First-principles data

Calculations on a Zn atom (bonded to 4 O; 3.70 Å from the defect) at an O vacancy holding one H (charge -1; as H on metal; the missing O was bonded to 1 Ga and 2 Zn; nearest metals Zn at 1.6 Å, Ga at 1.7 Å, Zn at 2.1 Å, Zn at 2.8 Å and Zn at 3.7 Å) in low-density amorphous InGaZnO₄ (5.24 g/cm³) with r²SCAN (remark: not checked against measurements; a learned potential made the glass; it may ionize in a larger cell; metals trap two of the electrons, and in HSE06 such forms are almost never as stable as charge +1; without the cell's charged background, about 0.2 eV higher per unit of positive charge; with the core hole its sign may differ) yield an initial-state Zn 1s core-level binding energy shift relative to the Zn average in the defect-free film of 0.17 eV and an initial-state chemical shift of the Zn 1s XPS binding energy from the same atom's defect-free value of 0.04 eV.